First-principles data

We ran BLYP on a (0001)-oriented film of elemental ruthenium (Ru) (ca. 11 Å thick, outermost ruthenium exchanged for molybdenum) and found that its work function is 4.62 eV.

When Mn3Co3AsP2 (P-62m) is calculated with MACE-MPA-0 (machine-learned potential), the V/N is 12.0 A^3/atom.

We ran PW91 on a LiNbO3-type lithium metatantalate(11-20) slab (10.3 Å thick film) and found that its electron affinity (EA) is 3.49 eV.

When a neutral vacancy on the titanium sublattice in delta-TiCu (P4/mmm) (periodic cell with 32 atoms) is calculated with DFT-PBEsol, the mean density of states in a window of roughly ±0.4 eV centred on E_F is 1.160 states/eV per atom.

We ran DFT-r2SCAN on an orthorhombic Ga2AlAs3(0 1 0) slab (Imm2) (18.1 Å thick film) and found that its electron affinity (EA) is 4.16 eV.

We ran LAK on an indium-on-silicon substitution in rhombohedral ordered Sn0.25Si0.25Ge0.5 (R3m) (1 out of 7) (remark: doubtful: it includes the strain energy of another functional's geometry) and found that its substitutional energy is -0.17 eV.

We ran PET-MAD-S 1.6+D3(BJ) (machine-learned potential) on W2MoSiGe5 (C2) and found that its V/N is 14.4 A^3/atom.

We ran PBE0@PBE on Ir2SbAsS2 (P21) and found that its calculated electronic band gap is 2.72 eV.

We ran DFT (LDA) on monoclinic Cu2Ag3Al (P2/m) (remark: doubtful: it includes the strain energy of another functional's geometry) and found that its heat of formation is 0.04 eV per atom.

We ran PET-OMat-S+D3(BJ) (machine-learned potential) on tetradymite-type Bi2Te2Se (R-3m) and found that its heat of formation is -0.31 eV per atom. Measurements on it find a formation enthalpy of -112 kJ/mol.

When a 2D slab of TaMo3Se5S3 is calculated with DFT-PBEsol (remark: doubtful), the mean density of states in a window of roughly ±0.4 eV centred on E_F is 0.368 states/eV per atom.

When monoclinic HfZrSe3Te (Pm) is calculated with PBE+D3(BJ) (remark: doubtful), the mean density of states in a window of roughly ±0.2 eV centred on E_F is 0.143 states/eV per atom.

We ran PET-MAD-S 1.6 (machine-learned potential) on a neutral vacancy on the carbon sublattice in tetragonal Si5C (I-4m2) (30-atom simulation cell, Si-rich chemical potentials) and found that its energy of formation is 2.50 eV.

We ran PBE+D3(BJ) on neutral selenium on the sulfur site (site 3 of 3) in trigonal ordered ZrS1.5Se0.5 (P3m1) (periodic cell with 54 atoms) and found that its calculated max. energy gap near E_F is 0.340 eV and its calculated HOMO-LUMO gap is 0.340 eV.

We ran DFT-PBE on a 2D slab of HfSnSe4 and found that its work function is 5.76 eV.

When a sulfur-on-selenium substitution (3-fold site) in Chevrel-phase Mo6TlSe8 (1 out of 16) is calculated with DFT (LDA) (remark: doubtful: it includes the strain energy of another functional's geometry), the substitutional energy is -0.74 eV.